Q: What does one-shot HSE06 on r2SCAN+rVV10 orbitals and geometries give for a free-standing HfO₂ slab (parent phase: polar orthorhombic Pca21, orientation: (111), cation layers: 5) (polarization along c, H₂O adsorbed on both sides, 2 per side per 45 Å² surface cell) (remark: not checked against measurements; includes the effect of the field from its faces' net charge)?
A: The surface excess energy per unit area relative to the parent crystal and gaseous H₂O at 0 K, averaged over both sides is 0.451 J/m^2 and the energy with respect to the bulk monoclinic (P21/c) phase and isolated H₂O at 0 K is 198.2 meV per cation.

Q: What does PBE0-D3(BJ)//ωB97X-D3(BJ) give for F-atom loss on electron ionization of gaseous GeHF (products: GeH⁺ + F + 2 e⁻) (remark: not checked against measurements)?
A: The 0 K thermochemical limit for the reaction is 12.99 eV.

Task: estimate the r2SCAN ΔSCF on r2SCAN+rVV10 geometries result for a Cl atom (in C2H5Cl2HfO2; bonded to Hf; one of 2 alike) of the adsorbed product of the step O-HfCl3* + glycol → O-HfCl2(OCH2CH2OH)* + HCl (earlier: HfCl4 binds at O-H and loses Cl as HCl) on (101) surface of α-cristobalite SiO₂ with a single-silanol density of 4.9 nm⁻² (adsorbate coverage of 0.61 per nm²) (remark: its lab check passed, but had no case like this; the product may have lower forms).
Answer: Cl 2p3/2 core ionization energy (relative to the vacuum level of the surface with no adsorbate, calibrated using one experimental peak) 204.61 eV

Task: estimate the HISS result for a regular Si-Si bond plus added sulfur in the near-interface region of SiO₂-covered Si(001) (model 3) (1.6 angstroms inside the silicon from interface 1) (remark: one site in one model; shallow levels aren't counted).
Answer: single stable charge state over the full range of EF in the Si gap 0.00 e

Task: estimate the harmonic transition-state theory on rev-vdW-DF2 result for the elementary step SiFI₂* + * → SiI₂* + F* on NiSi₂(111) with Si termination (remark: this method missed its lab check on barriers; a reactant or product has no intact minimum).
Answer: log10 k_fwd (s⁻¹) at 200 °C 2.8, log10 k_fwd (s⁻¹) at 300 °C 4.5 and log10 k_fwd (s⁻¹) at 400 °C 5.7

Q: What does optB88-vdW//rev-vdW-DF2 give for the H-transfer step from adsorbed BH₂F to the Rh(211) surface, BH₂F* → BHF* + H* (remark: not checked against measurements)?
A: The ΔE_rxn (species adsorbed separately) is 0.42 eV.

Task: estimate the optB88-vdW//rev-vdW-DF2 result for the reaction CCCH2CH(O)O* + O* → CCCHCH(O)O* + OH* on W(110) (remark: not checked against measurements).
Answer: ΔE_rxn (species adsorbed separately) 1.51 eV

Q: What does G0W0@r2SCAN + r2SCAN+rVV10 relaxation energies give for the As interstitial in 2H-molybdenum(IV) sulfide in P6₃/mmc, hexagonal (remark: a lower state may be missing; a charge may not be stable; not converged with the cell's size; not checked against measurements)?
A: The (3+/2+) defect level above the top of the valence band is -0.14 eV.

Task: estimate the ωB97M-V/SMD//B3LYP-D4 with no outer waters result for C₉H₇NO in an aqueous medium (singlet, protonated at phenolic O; ligand, in any protonation state: 8-hydroxyquinolinate).
Answer: IAO partial charge of the most negatively charged donor atom -0.56 e and max q_IAO(H) 0.407 e

Task: estimate the B2GP-PLYP-D3(BJ)//ωB97X-D3(BJ) result for the gas-phase dissociative electron attachment e⁻ + AsH(OMe) → AsH⁻ + OCH3 (remark: not checked against measurements).
Answer: 0 K thermochemical limit for the reaction 1.83 eV

Q: What does r2SCAN with semicore states give for an O atom (bonded to 3 In and 1 Ga at 1.83 to 2.29 Å) in a-In-Ga-O (cation ratio In:Ga = 1:2) (quenched sample no. 2, free of defects) (remark: such values missed their lab check; a learned potential made the glass)?
A: The ¹⁷O C_Q is -2.40 MHz.

Task: estimate the TASK result for N_O + H near the interface of amorphous HfO₂ on amorphous InGaZn₄O₇ (0.5 Å from interface 1 on the amorphous InGaZn₄O₇ side) (remark: one site in one model; the glass itself may hold the carrier; the passivant doesn't stay bonded at the defect; its depth differs with its charge; the same calculation in HSE06 missed its lab check).
Answer: thermodynamic transition level ε(+3/+2) relative to the valence band maximum of amorphous InGaZn₄O₇ 0.55 eV, thermodynamic transition level ε(+3/0) relative to the valence band maximum of amorphous InGaZn₄O₇ 0.56 eV and thermodynamic transition level ε(+2/0) relative to the valence band maximum of amorphous InGaZn₄O₇ 0.57 eV

Q: What does DFT-r2SCAN give for an O atom (bonded to 2 In and 2 Zn; 2.10 Å from the defect) at interstitial H (charge -1; as a hydroxyl; nearest metals Zn at 2.3 Å, In at 2.4 Å, Zn at 2.4 Å, Zn at 2.5 Å and Zn at 2.8 Å) in InGaZnO₄ with an amorphous structure (remark: not checked against measurements; a learned potential made the glass; it may ionize in a larger cell; metals trap two of the electrons, and in HSE06 such forms are almost never as stable as charge +1; includes a lasting rearrangement of the glass; without the cell's charged background, about 0.2 eV higher per unit of positive charge; with the core hole its sign may differ)?
A: The initial-state O 1s binding energy relative to the average for oxygen in the defect-free film is 0.10 eV and the O 1s binding energy shift in the initial-state approximation, relative to the same atom without the defect is 0.20 eV.

Q: What does rev-vdW-DF2//r2SCAN+rVV10 give for the reaction [C2H3O2]* + Ru(C6H6)(chd) → [C2H3O2]Ru(C6H6)* + chd (Ru(C6H6)(chd) = (benzene)(1,3-cyclohexadiene)ruthenium) at a full inhibitor layer of acetic acid (bound by AcOH + NH2* → C2H3O2* + NH3; 4.3 per nm²), less one molecule per cell, on amorphous Si₃N₄, surface groups: 4.3 NH₂/nm² + 4.3 NH/nm² (1.16 nm² of surface per supercell) (remark: not checked against measurements; its edge-sharing tetrahedra may be unusually reactive; one patch of a glass that a learned potential made; the slab has a lower form)?
A: The reaction energy from the separated reactants to the separated products is 2.29 eV.

Q: What does DFT-r2SCAN give for Agᵢ migration in CuAu-I ordered GaInAs₂ in P4̄m2, tetragonal (an ordered alloy, path: the lowest for long-range travel, charge +1) (remark: not checked against measurements)?
A: The Em is 0.32 eV.

Task: estimate the LAK on r2SCAN geometries result for an O atom (neighbours Zn at 2.04 Å (which has 5 O), In at 2.07 Å (3 O), In at 2.18 Å (6 O), In at 2.27 Å (6 O); 2.77 Å from the defect) at an O vacancy (charge +1; the missing O was bonded to 1 In and 2 Zn; nearest metals In at 1.4 Å, Zn at 2.5 Å, Zn at 2.8 Å, In at 3.0 Å and Zn at 3.2 Å) in a-InGaZnO (In:Ga:Zn = 2:1:3) (remark: a learned potential made the glass; this form is never the stable one in HSE06).
Answer: s-orbital spin population in the atom's PAW sphere 0.005 electrons and p contribution to the atom's net spin in its projector augmented-wave (PAW) sphere 0.078 electrons

Q: What does r2SCAN+rVV10 give for a free-standing (111) film of 8 cation layers cut from polar orthorhombic (Pca21) Hf0.5Zr0.5O2 (polar axis c, Hf and Zr in alternate planes, bare) (remark: not checked against measurements)?
A: The mean cation–O bond length for 2-coordinate O on the negatively polarized surface is 1.99 Å, the avg. O Bader charge (bound to 2 cations, negative polar face) is -1.25 e, the mean cation–O bond length for 3-coordinate O on the negatively polarized surface is 2.14 Å, the avg. O Bader charge (bound to 3 cations, negative polar face) is -1.34 e, the mean cation–O bond length for 4-coordinate O on the negatively polarized surface is 2.20 Å and the avg. O Bader charge (bound to 4 cations, negative polar face) is -1.33 e.

Q: What does DFT (LDA) give for titanium-doped ZrO₂, monoclinic P21/c polymorph, 12.5% cation-site doping (zero pressure, one Zr₂₈Ti₄O₆₄ SQS) (remark: not checked against measurements)?
A: The ⟨ε∞⟩ is 5.56.

Q: What does RPBE on rescaled r2SCAN geometries give for cleavage through a sheet of Y on Al sites in the (111) plane of cubic Al (aluminium) in Fm3̄m, cubic (Γ_Y = 3.63 nm⁻² (1 per 4 primitive 2D cells), cell charge q = 0, cleaved between atomic planes spaced by 2.30 Å) (remark: the same calculation in r2SCAN missed its lab check)?
A: The change in relaxed ideal work of fracture per Y atom (energy at the new surface minus that in the bulk, negative if embrittling) is -0.26 eV and the relative change in relaxed cleavage energy compared with the pristine crystal is -9.6 %.

Task: estimate the RPBE on rescaled r2SCAN geometries result for a free-standing 0.64 nm thick (001) film of tetragonal Al₃Ti (titanium trialuminide) in I4/mmm, tetragonal (D022 structure, 3 atomic layers, both faces Al-terminated, 300 K, current along [110]) (remark: not checked against measurements).
Answer: Sharvin conductance per unit width 5.08 G₀/nm, Sharvin conductance per unit area 0.605 ×10¹⁵ S/m², ballistic conductance per unit area relative to bulk 1.26 and conductivity ratio σ/σ_bulk assuming equal, constant relaxation times 1.05

Task: estimate the transition-state theory on r2SCAN+rVV10 result for (cyclopentadienyl)tris(dimethylamido)hafnium adsorbed on a full inhibitor layer of C6H6 (bound by C6H6 → C6H6*; 2.5 per nm²) on Ru(0001) (clean surface) (1.57 nm² of surface per supercell) (remark: not checked against measurements; with estimated vibrations).
Answer: kB T² d ln k_des/dT for molecular desorption at 250 °C 0.71 eV, log10 of the pre-exponential factor for molecular desorption in s⁻¹ at 250 °C 19.1, lg(k_des/s⁻¹), molecular desorption, T = 150 °C 10.6 and lg(k_des/s⁻¹), molecular desorption, T = 250 °C 12.2

Task: estimate the HSE06 on r2SCAN geometries result for a Zn atom (neighbours O at 1.83, 1.84 and 2.00 Å; nearest metal Zn at 2.94 Å; 2.37 Å from the defect) at an O vacancy (charge +2; the missing O was bonded to 4 Zn; nearest metals Zn at 2.4 Å, Zn at 2.5 Å, Zn at 2.6 Å, Zn at 2.6 Å and Zn at 3.3 Å) in amorphous In-Zn oxide (In:Zn = 1:3) (remark: such values missed their lab check; a learned potential made the glass; includes a lasting rearrangement of the glass).
Answer: zinc-67 quadrupolar coupling C_Q 53.8 MHz and asymmetry ηQ of the quadrupole coupling tensor 0.74

Task: estimate the HSE06+rVV10 on r2SCAN+rVV10 geometries result for one Li atom on free-standing pristine monolayer 1H-MoSe2 (remark: not checked against measurements).
Answer: energy barrier for passing through the monolayer from the landing site 2.45 eV

Task: estimate the DFT-PBEsol result for Ag diffusion along the Σ5 (310)[001] symmetric tilt grain boundary in fcc Au (remark: the same calculation in r2SCAN missed its lab check).
Answer: Em(Ag_Au–V_Au) along [001] 0.70 eV

Task: estimate the r2SCAN+rVV10 result for the removal of one surface atom as TaO(g) on initially bare cubic TaN(100), after replacing 1.3 N per nm² by O (periodic surface cell, 0.77 nm² in area) (remark: not checked against measurements; a rebuilt layer, which a real surface needn't reach; an upper bound; r2SCAN+rVV10's magnetism here may be an artefact; the starting surface has a lower form).
Answer: minimum removal energy over the sites sampled, any ligands coming from the surface 7.53 eV

Task: estimate the scalar-relativistic Hartree-Fock result for an isolated pair of neutral Cl and Ru atoms (lowest electronic state found, spin-unrestricted) (remark: unlike r2SCAN's).
Answer: number of spin-up minus spin-down electrons with the atoms 2 Å apart 5

Q: What does r2SCAN+rVV10 give for the reaction P=O + NH3 → P(NH2)-OH of one molecule with one P=O bond in P-doped amorphous SiO2 (PSG) with eight Si atoms for every P atom (simulation cell Si₃₂P₄O₇₄) (selected typical bond: 1.46 Å, bonds from target P to O: 1.46, 1.55, 1.57 and 1.57 Å, coordination of the double-bond O: 1 P) (remark: this method missed its lab check on reaction energies; the glass is a bond-switching model)?
A: The Gibbs free energy of reaction at 25 °C with each gas at 1 bar is 1.09 eV, the Gibbs free energy of reaction at 400 °C with each gas at 1 bar is 1.73 eV and the Gibbs free energy of reaction at 900 °C with each gas at 1 bar is 2.54 eV.

Q: What does DLPNO-CCSD(T)/CBS//B3LYP-D4 plus ωB97M-V/SMD solvation with no outer waters give for the binding of the HO₂⁻ anion to [Bi(H₂O₂)(OH)(H₂O)₄]²⁺ yielding [Bi(HO₂)₂(H₂O)₄]⁺ + H₂O in water (ligand, in any protonation state: peroxide) (remark: the same calculation in ωB97M-V/SMD missed its lab check; the method's mean absolute error on like measurements is 9.5 log units)?
A: The base-10 logarithm of the binding constant K at 25 °C is 20.0.

Task: estimate the r2SCAN + dilute-defect thermodynamics result for cubic RuAl (ruthenium monoaluminide) in Pm3̄m, cubic (0.2 at% Al above stoichiometry) (remark: this method missed its lab check on diffusion in compounds; a lower path may exist; uses lower magnetic states in which it wasn't relaxed).
Answer: Q_eff for diffusion via divacancies at 300 °C, E_f + Em 6.14 eV and apparent activation energy for interstitial-mediated diffusion at 300 °C, Al interstitial, formation plus migration 5.25 eV

Task: estimate the rev-vdW-DF2//r2SCAN+rVV10 result for the reaction Cl* + H* → HCl(g) (recombinative desorption) with one atom from each of two neighbouring top atoms that aren't dimerised (SiH-Cl and SiH-H) on otherwise H-covered Si(001)-(2×1) with an in-plane strain of +3.0% (slab model with a 2.51 nm² lateral cell) (remark: r2SCAN+rVV10 missed its lab check on barriers; a lower path may exist).
Answer: activation energy 2.01 eV and reverse barrier from the adsorbed products 1.18 eV

Task: estimate the DFT-r2SCAN result for Nb replacing C in 4H-carborundum in P6₃mc, hexagonal (4H, Nb_C(k), q = +1, Nb atom relaxed off-site).
Answer: distance r(Nb–Si) to the 3 nearest Si atoms adjacent to Nb or to its site before relaxation 2.30 Å, Nb–Si stretching force constant for the 3 nearest Si atoms among the neighbors of Nb and of its initial site 15.7 eV/Å², d(Nb–C) for the nearest C atom among the neighbours of Nb and of its original site 2.30 Å, Nb–C stretching force constant for the nearest C among the neighbors of Nb and of its initial site 8.5 eV/Å², distance r(Nb–Si) to the 4th nearest Si (counting atoms neighbouring Nb or its site before relaxation) 2.66 Å and Nb–Si bond-stretching force constant (4th closest Si atom among the neighbours of Nb and of its original site) 5.2 eV/Å²

Q: What does HSE06 on r2SCAN geometries give for a Zn atom (bonded to 4 O at 1.91 to 2.02 Å) in a-InGaZnO (In:Ga:Zn = 5:1:3) (quenched sample no. 1, free of defects) (remark: such values missed their lab check; a learned potential made the glass)?
A: The zinc-67 quadrupolar coupling C_Q is 24.1 MHz.